DFT-HSE06 run on Tl2HfO3 (space group Pnma) finished: computed least direct gap = 2.67 eV, computed band gap with spin-orbit coupling = 2.57 eV
DFT-r2SCAN run on LiAlC (space group P4/nmm), (001) face finished: surface energy = 0.95 J/m²
DFT-PBEsol run on Zr₂Ir₃AlGe (space group R3m) finished: volume = 16.9 Å³ per atom
DFT-r2SCAN run on Ti₃Co₂Au₃ (space group P4/mmm) finished: volume = 15.3 Å³ per atom